{"formula": "Zr3AlN", "sg": "Cmcm", "xc": "DFT-r2SCAN", "compression modulus [GPa]": 146}
{"formula": "Ca₂GeO₆Si", "sg": "Fm-3m, #225", "xc": "HISS", "G_VRH [GPa]": 159.2, "VRH Young's modulus [GPa]": 391.6, "maximum zone-centre vibrational frequency of the computational cell [1/cm]": 958.9, "ν (Hill average)": 0.230, "polycrystalline longitudinal elastic wave velocity vl [km s⁻¹]": 9.717, "aggregate shear-wave velocity VS [km s⁻¹]": 5.755}
{"formula": "GaHf₅Zn₂", "sg": "I4/mmm, #139", "xc": "DFT-HSE06", "N(E) within ~0.4 eV of EF [states/eV per atom]": 0.664}
{"formula": "Co₅MoTi₆(0 1 0) surface", "sg": "Cmmm, #65", "case": "12.5-Å-thick slab", "xc": "SG4", "WF [eV]": 4.20}